First-principles data

## bare W(110), reaction Mo(cht)(CO)3 → C10H7MoO3* + H* (by C-H scission; Mo(cht)(CO)3 = tricarbonyl(cycloheptatriene)molybdenum) at a full inhibitor layer of aniline (bound by aniline → C6H6N* + ½ H2; 2.7 per nm²), less one molecule per cell,, 1.48 nm² cell, gas at 10 Pa
transition-state theory on optB88-vdW//r2SCAN+rVV10 results
remark: not checked against measurements; assumes that the H is carried off; with estimated vibrations
log10 of the net rate per site in s⁻¹ at 150 °C, ignoring competing reactions: 4.2
log10 of the net rate per site in s⁻¹ at 250 °C, ignoring competing reactions: 3.9
log10 of the net rate per site in s⁻¹ at 350 °C, ignoring competing reactions: 2.8

## a-SiO2 with a surface OH coverage of 4.1 per nm², reaction C8H11O2Si* + H2O → C8H12O3Si + H* at a full inhibitor layer of trimethoxy(phenyl)silane (bound by SiPh(OMe)3 + H* → SiC8H11O2* + CH4O; 2.1 per nm²), 1.45 nm² cell, gas at 10 Pa
transition-state theory on optB88-vdW//r2SCAN+rVV10 results
remark: r2SCAN+rVV10 missed its lab check on layers' densities and losses; a higher saddle may lie on the way; one patch of a glass that a learned potential made; the slab has a lower form
log10 of the net rate per site in s⁻¹ at 150 °C, ignoring competing reactions: -11.0
log10 of the net rate per site in s⁻¹ at 250 °C, ignoring competing reactions: -8.9
log10 of the net rate per site in s⁻¹ at 350 °C, ignoring competing reactions: -7.4
log10 of the net rate per site in s⁻¹ at 450 °C, ignoring competing reactions: -6.4

## amorphous HfO2 with 6.7 OH per nm², reaction O-H* + CoCp(CO)2 → O-Co(CO)2* + CpH (CoCp(CO)2 = dicarbonyl(cyclopentadienyl)cobalt), 1.19 nm² cell, gas at 10 Pa
transition-state theory on ωB97M-V//r2SCAN+rVV10 results
remark: r2SCAN+rVV10 missed its lab check on sticking probabilities; one patch of a glass that a learned potential made; other bonds change too; the saddle may be that of another motion; with estimated vibrations
log10 of the net rate per site in s⁻¹ at 150 °C, ignoring competing reactions: -14.7
log10 of the net rate per site in s⁻¹ at 250 °C, ignoring competing reactions: -12.0
log10 of the net rate per site in s⁻¹ at 350 °C, ignoring competing reactions: -10.2
log10 of the net rate per site in s⁻¹ at 450 °C, ignoring competing reactions: -8.9

## AlN(0001) with 75% of the surface Al atoms bearing NH2 and 25% bearing NH3, reaction N-H* + Si(nPr)(OMe)3 → N-Si(nPr)(OMe)2* + MeOH (Si(nPr)(OMe)3 = trimethoxy(propyl)silane), 1.00 nm² cell, gas at 10 Pa
transition-state theory on ωB97M-V//r2SCAN+rVV10 results
remark: r2SCAN+rVV10 missed its lab check on sticking probabilities; a higher saddle may lie on the way; an unconfirmed saddle; from a constrained structure, not a true saddle; the polar slab has an unscreened field
log10 of the net rate per site in s⁻¹ at 150 °C, ignoring competing reactions: -20.4
log10 of the net rate per site in s⁻¹ at 250 °C, ignoring competing reactions: -17.5
log10 of the net rate per site in s⁻¹ at 350 °C, ignoring competing reactions: -15.5
log10 of the net rate per site in s⁻¹ at 450 °C, ignoring competing reactions: -14.1